First-principles data

- a free-standing (100) film of 8 cation layers cut from tetragonal (P42/nmc) ZrO2, indexed on a 3.6 × 3.6 × 5.2 Å cell, with 3 NH3 taken up on each face per 37 Å² cell: r2SCAN on r2SCAN+rVV10 geometries (remark: not checked against measurements) γ_surf (mean of both faces, relative to the crystal and free NH3 at 0 K) 0.34 J m⁻², total energy referenced to the bulk monoclinic (P21/c) crystal and isolated NH3 molecules at T = 0 K 179.4 meV per cation, ΔE_bulk of the parent phase relative to the m-phase (P21/c) 79.8 meV per cation
- slab model of the antipolar orthorhombic Pbca HfO2 (010) surface (free-standing, 8 cation layers), indexed on a 10.0 × 5.2 × 5.0 Å cell, bare: r2SCAN+rVV10 (remark: not checked against measurements) γ_surf (mean of both faces) 2.23 J m⁻², energy above the bulk monoclinic (P21/c) polymorph 461.6 meV per cation, ΔE_bulk of the parent phase relative to the m-phase (P21/c) 24.0 meV per cation, absolute electrostatic potential energy difference between the vacuum regions on either side of the slab 0.00 eV
- freestanding (100)-oriented Hf0.5Zr0.5O2 thin film 6 cation layers thick, cut from the ferroelectric orthorhombic Pca2_1 phase, polar axis c, Hf and Zr in alternate planes, with 3 H2O taken up on each face per 26 Å² cell: r2SCAN on r2SCAN+rVV10 geometries (remark: the same calculation in r2SCAN+rVV10 missed its lab check) γ_surf (mean of both faces, relative to the crystal and free H2O at 0 K) -0.51 J m⁻², total-energy change on adsorption per H2O added to the pristine slab (negative if stabilizing) -1.119 eV